We ran HSE06 (partly with r2SCAN force constants) + T-matrix and Boltzmann transport on interstitial Fe in bixbyite indium(III) oxide (Ia-3) (charge +2, 4 unpaired electrons, no free-carrier scattering, 1e20 defects/cm³) (remark: the same calculation in r2SCAN missed its lab check on dopants that give free carriers; the defect's scattering is probably a little low; leaves out scattering by the defect's spin or reorientation; may not be converged in the phonon mesh; rough, as an atom is too loosely held to be harmonic; rough, as it relaxed to another structure than r2SCAN's; that move may be an artifact of one k-point) and found that its phonon thermal conductivity kph at 300 K for a Casimir length of 20 nm is 2.98 W/(m·K), its phonon thermal conductivity kph at 300 K for a Casimir length of 100 nm is 4.02 W/(m·K) and its phonon thermal conductivity kph at 300 K for a Casimir length of 1000 nm is 5.54 W/(m·K). We ran r2SCAN + T-matrix and Boltzmann transport on O-site N in alpha-aluminum oxide (charge -1, no free-carrier scattering, 1e20 defects/cm³) (remark: this method missed its lab check on dopants that give free carriers; the defect's scattering is probably a little low) and found that its phonon thermal conductivity normal to the c-axis at 300 K is 37.5 W/(m·K) and its κL ∥ c at 300 K is 39.2 W/(m·K).